Computed values

crystal & space group & functional & ΔEf [eV atom⁻¹] \\
\hline
CaMgRh2Ge2 & P-3m1 & DFT-r2SCAN & -0.72 \\